MoW(100) slab in P4/nmm, thickness t = 4.4 Å by HSE06 hybrid DFT -> work function 4.6 eV
Ga₃Co₂V(110) slab in P4/mmm, thickness t = 7.9 Å by r2SCAN meta-GGA -> work function 4.6 eV
BaGa2Ge2 in I4/mmm, (100) surface, 13.4 Å film by DFT (PBEsol) -> work function 3.8 eV
SnSi₄C(100) slab in Imm2, thickness t = 7.1 Å by r2SCAN meta-GGA -> work function 5.1 eV